{"compound": "Pd2Ra5Rb2Te2", "space_group": "P-3m1, No. 164", "method": "r²SCAN+rVV10", "volume per atom [Å³ per atom]": 53.2}
{"compound": "BaNbO6RbTi", "space_group": "R3m, No. 160", "method": "r²SCAN", "total magnetic moment per atom [μ_B/atom]": 0.00}
{"compound": "LiNb2Zn", "space_group": "P4/nmm, No. 129", "method": "GGA-PBEsol", "calculated VBM–CBM gap [eV]": 0.00}
{"compound": "NiRh3Si8", "space_group": "Pm-3m, No. 221", "method": "r²SCAN", "formation energy [eV per atom]": -0.49}